Computed values

crystal	functional	remark	rate per path of hopping in the second easiest direction (25 °C) [s⁻¹]	rate per path of hopping in the second easiest direction (100 °C) [s⁻¹]	rate per path of hopping in the second easiest direction (250 °C) [s⁻¹]	rate per path of hopping in the second easiest direction (400 °C) [s⁻¹]
a single Sb adatom on Cu(110)	transition-state theory on RPBE with r2SCAN+rVV10's prefactor	the same calculation in r2SCAN+rVV10 missed its lab check on barriers	2.4e-10	6.3e-06	0.67	410
single Na adatom on uncoated InAs(110)	transition-state theory on HSE06//r2SCAN+rVV10 with r2SCAN+rVV10's prefactor	the same calculation in r2SCAN+rVV10 missed its lab check on barriers	560	51000	8.6e+06	1.5e+08
Mn monomer on Al(110)	transition-state theory on RPBE with r2SCAN+rVV10's prefactor	the same calculation in r2SCAN+rVV10 missed its lab check on barriers; the adatom is metastable, as it's lower once it enters or rearranges the surface	7e-09	0.00011	6.6	2900
Y monomer on Ru(10-10)	transition-state theory on RPBE with PBEsol's prefactor	the same calculation in r2SCAN+rVV10 missed its lab check on barriers; the program warned about an electronic state; the slab's magnetism may be an artefact	2.3e-06	0.0081	90	16000
single Pb adatom on uncoated AlN(10-10)	transition-state theory on HSE06//r2SCAN+rVV10 with r2SCAN+rVV10's prefactor	the same calculation in r2SCAN+rVV10 missed its lab check on barriers; assumes that the spin changes freely along the path	2.3e-07	0.0018	47	13000
single F adatom on uncoated RuAl(110)	transition-state theory on RPBE with rev-vdW-DF2's prefactor	the same calculation in r2SCAN+rVV10 missed its lab check on barriers	360	33000	5.6e+06	9.7e+07
single Sb atom adsorbed on clean orthorhombic NiSi(010) (Pnma axes, b shortest)	transition-state theory on rev-vdW-DF2 with r2SCAN+rVV10's prefactor	the same calculation in r2SCAN+rVV10 missed its lab check on barriers; probably depends on the cell's size; the thin slab distorts; the surface is metastable, as it has a lower form	43	6300	1.9e+06	4.4e+07